DFT results

Q: What does PBEsol give for the Mg-Sc-Au-Al compound MgSc₂Au₄Al (R-3m)?
A: The density of states within about 0.4 eV of the Fermi level is 0.454 states/eV per atom.

Task: estimate the r²SCAN result for Co substituting for Fe (next to 4 Fe and 8 Ni) in MnFe6PtNi2 (P4mm) (8.33% Co).
Answer: density of states within about 0.4 eV of the Fermi level 0.757 states/eV per atom, spin polarisation near the Fermi level -61.01 %, net spin moment of the cell 44.97 μB and largest spin moment on one atom 3.563 μB